Benchmark for CoFe (Pm-3m)

Lattice constant a. Calculations give 2.763 Å with LDA and 2.797 Å with GGA-PBEsol. Measurements give 2.85 Å (simple cubic) and 2.857 Å (CsCl type).

Density. Calculations give 8.707 g/cm³ with GGA-PBEsol and 9.021 g/cm³ with LDA. Measurements give 8.23 g/cm³ (wairauite, calculated from X-ray cell) and 8.2 g/cm³ (wairauite).